Calculated properties

monoclinic Hf1 N4 Ti2 Zr1 (Cm, monoclinic), +3% uniaxial strain along [010] / r2SCAN / calculated bandgap energy 0.00 eV